| Formula | Symmetry | Case | Method | Result |
|---|---|---|---|---|
| (0 1 0) Ba3Zn3Ga2 surface | Cmcm | - | r2SCAN | adsorption energy of whole N2 in r2SCAN -0.92 eV |
| Zr3NbC4 | R-3m | interstitial Cu atom | r2SCAN | binding energy of one added Cu atom -3.95 eV; volume that one added Cu atom takes up 17.3 Å³; change of the cell's net moment with one Cu atom added 0.00 μB |